According to r2SCAN meta-GGA, Sr2Ca(BO3)2 (C2/m) has a mean phonon frequency ⟨ω⟩ for Sr atoms of 129 1/cm, a mean phonon frequency ⟨ω⟩ for Ca atoms of 258 1/cm, a mean phonon frequency ⟨ω⟩ for B atoms of 894 1/cm and a mean phonon frequency ⟨ω⟩ for O atoms of 455 1/cm. At the r2SCAN+rVV10 level, SnSe3 (P2_1/m) shows a mean phonon frequency ⟨ω⟩ for Sn atoms of 91 1/cm and a mean phonon frequency ⟨ω⟩ for Se atoms of 121 1/cm. According to r2SCAN+rVV10, SrSb2F12 (C2) (remark: has imaginary modes; without LO-TO splitting) has a top zone-centre optical mode of 703 1/cm. According to r2SCAN+rVV10, Ba3Si2As4 (C2/c) (absolute temperature 300 K) has a frequency ω at which the normalized cumulative κ_L reaches 50% of 33 1/cm and a frequency ω at which the normalized cumulative κ_L reaches 90% of 95 1/cm.